- diamond cubic Si in Fd-3m, N on Si's site next to interstitial O, charge +1, Cs symmetry, atom: the defect's N, with 4 Si as neighbours: r²SCAN on-site force constant (stiffest axis, with all other atoms held) 15.1 eV/Å², on-site force constant (middle axis, with all other atoms held) 9.17 eV/Å², on-site force constant (softest axis, with all other atoms held) 7.51 eV/Å²